DFT results

When CuAu2AsO4 in P1, No. 1 (temperature: 300) is calculated with PET-OMAD, anharmonic (SCPH), at 300 K, on a structure that the potential relaxed and DFT didn't, the SCPH atomic volume at room temperature using a machine learning interatomic potential is 15.76 Å3/atom.